1. B2 LuMg [Pm-3m]: r2SCAN mean Bader charge (Lu) 0.54 e, mean Bader charge (Mg) -0.54 e
2. GaCo2Ho6 [#71]: r2SCAN mean Bader charge (Ho) 0.94 e, mean Bader charge (Co) -1.76 e, mean Bader charge (Ga) -2.12 e
3. AuCuSb [#216]: r2SCAN mean Bader charge (Cu) 0.14 e, mean Bader charge (Au) -0.46 e, mean Bader charge (Sb) 0.32 e
4. AcLiNH [#129]: r2SCAN mean Bader charge (Li) 0.87 e, mean Bader charge (Ac) 1.91 e, mean Bader charge (N) -1.95 e, mean Bader charge (H) -0.82 e
5. Sc3O2F5 [Pnma]: r2SCAN mean Bader charge (Sc) 2.19 e, mean Bader charge (O) -1.32 e, mean Bader charge (F) -0.79 e
6. MnSb2F12 [#2]: r2SCAN+U+rVV10 mean Bader charge (Mn) 1.71 e, mean Bader charge (Sb) 3.40 e, mean Bader charge (F) -0.71 e
7. GaZnAsS [#160]: r2SCAN mean Bader charge (Zn) 0.87 e, mean Bader charge (Ga) 0.89 e, mean Bader charge (As) -0.79 e, mean Bader charge (S) -0.97 e
8. Y2BiH3 [C2/m]: r2SCAN mean Bader charge (Y) 1.81 e, mean Bader charge (Bi) -1.52 e, mean Bader charge (H) -0.70 e
9. AlGaCu2Sr2O7 [#46]: r2SCAN+U mean Bader charge (Sr) 1.61 e, mean Bader charge (Cu) 1.11 e, mean Bader charge (Ga) 1.84 e, mean Bader charge (Al) 2.56 e, mean Bader charge (O) -1.41 e
10. Zn3Rh2Ti4 [#12]: r2SCAN mean Bader charge (Ti) 1.15 e, mean Bader charge (Rh) -1.60 e, mean Bader charge (Zn) -0.47 e
11. C12H11BrO4S [#2]: r2SCAN+rVV10 mean Bader charge (C) 0.21 e, mean Bader charge (H) 0.10 e, mean Bader charge (O) -1.22 e, mean Bader charge (S) 1.38 e, mean Bader charge (Br) -0.11 e
12. Pd3HfSc2Ge3 [#38]: r2SCAN mean Bader charge (Sc) 1.61 e, mean Bader charge (Hf) 1.65 e, mean Bader charge (Pd) -0.82 e, mean Bader charge (Ge) -0.80 e
13. Rb2PbInCl5 [Cmc21]: r2SCAN+rVV10 mean Bader charge (Rb) 0.87 e, mean Bader charge (Pb) 1.31 e, mean Bader charge (In) 0.73 e, mean Bader charge (Cl) -0.76 e
14. PtRh5V6 [#71]: r2SCAN mean Bader charge (V) 1.07 e, mean Bader charge (Rh) -1.01 e, mean Bader charge (Pt) -1.38 e
15. AlFe5Mn2 [#139]: r2SCAN mean Bader charge (Mn) 0.17 e, mean Bader charge (Fe) -0.34 e, mean Bader charge (Al) 1.37 e
16. Ta5Ru6Rh [Immm]: r2SCAN mean Bader charge (Ta) 1.35 e, mean Bader charge (Ru) -1.02 e, mean Bader charge (Rh) -0.62 e
17. ZnPt12Mg3 [#123]: r2SCAN mean Bader charge (Mg) 1.66 e, mean Bader charge (Pt) -0.48 e, mean Bader charge (Zn) 0.80 e
18. CrCoSe4 [#10]: r2SCAN+rVV10 mean Bader charge (Co) 0.56 e, mean Bader charge (Cr) 1.18 e, mean Bader charge (Se) -0.43 e
19. Mn4Ir2GaSi [P-4m2]: r2SCAN mean Bader charge (Mn) 0.63 e, mean Bader charge (Ir) -1.44 e, mean Bader charge (Ga) 0.21 e, mean Bader charge (Si) 0.18 e
20. YLa4Sb5 [#87]: r2SCAN+rVV10 mean Bader charge (La) 1.59 e, mean Bader charge (Y) 1.76 e, mean Bader charge (Sb) -1.63 e
21. Al4Ni15Ge [#123]: r2SCAN mean Bader charge (Ni) -0.56 e, mean Bader charge (Al) 2.05 e, mean Bader charge (Ge) 0.22 e
22. Fe5NbHf2B2 [#127]: r2SCAN mean Bader charge (Hf) 1.61 e, mean Bader charge (Nb) 0.90 e, mean Bader charge (Fe) -0.51 e, mean Bader charge (B) -0.79 e
23. Sr2ZnO2IBr [I4mm]: r2SCAN+rVV10 mean Bader charge (Sr) 1.56 e, mean Bader charge (Zn) 1.21 e, mean Bader charge (O) -1.41 e, mean Bader charge (I) -0.74 e, mean Bader charge (Br) -0.77 e
24. Nb2Mo [I4/mmm]: r2SCAN mean Bader charge (Nb) 0.31 e, mean Bader charge (Mo) -0.63 e